Computed values

Task: estimate the PBEsol result for diffusion of the pair of substitutional S and a vacancy on Ni sites along the Σ5 (210)[001] symmetric tilt grain boundary in CsCl-type NiAl (remark: not checked against measurements).
Answer: E$_{segr}$ vs the same defect in bulk NiAl (<0 = bound) -1.64 eV

Task: estimate the r2SCAN result for diffusion of the interstitial H along the coincidence interface of NiAl(110) with O-terminated α-quartz SiO2(0001) (commensurate 15:8 interface supercell, rotated 30°, SiO$_{2}$ strained 2.9%/0.8%) (remark: this method missed its lab check; an idealized interface; some host atoms leave their sites in the lowest form).
Answer: E$_{segr}$ vs the same defect in bulk NiAl (<0 = bound) -1.53 eV